Ti3W2Rh (space group I4/mmm) (I4/mmm order with 56% unlike pairs) was studied in OFR2, where its DOS within ~0.4 eV of E$_{F}$ equals 0.900 states/eV per atom.

HfPd9Si2 (space group P4/mmm) was studied in SCAN, where its DOS within ~0.4 eV of E$_{F}$ equals 0.355 states/eV per atom.

Sc$_{3}$Au$_{2}$Cu (space group P$\bar{3}$m1) was studied in HISS, where its DOS within ~0.4 eV of E$_{F}$ equals 0.475 states/eV per atom.

Ba4Sn3Ge9 (space group Cm) (+1.6% uniaxial strain along [001], other dimensions held) was studied in DFT (r2SCAN), where its DOS within ~0.4 eV of E$_{F}$ equals 0.383 states/eV per atom, its elastic strain energy equals 1.618 meV atom⁻¹ and its applied uniaxial stress (σ > 0 for tension) equals 1.147 GPa.

VPt$_{2}$ (space group I4$_{1}$/amd) (lattice parameters set to MnPt$_{2}$ values) was studied in DFT (r2SCAN), where its DOS within ~0.4 eV of E$_{F}$ equals 0.895 states/eV per atom.

Within mBEEF, VCrC (space group P-31m) (on the lattice of VCrN) is found to have a DOS within ~0.4 eV of E$_{F}$ of 0.643 states/eV per atom.

MgCu$_{2}$SiS$_{2}$TeSe (space group Cm) (Cm atomic arrangement with 50% mixed pairs) was studied in DFT (r2SCAN), where its DOS within ~0.4 eV of E$_{F}$ equals 0.156 states/eV per atom and its relative energy vs. the Cm ordering with 67% heteroatomic pairs equals 103.9 meV atom⁻¹.

ZrMn$_{2}$Zn$_{3}$ (space group P4/mmm) (biaxially strained by -2% in the (001) plane) was studied in N12, where its DOS within ~0.4 eV of E$_{F}$ equals 0.787 states/eV per atom and its maximum local spin moment equals 2.995 μ_B.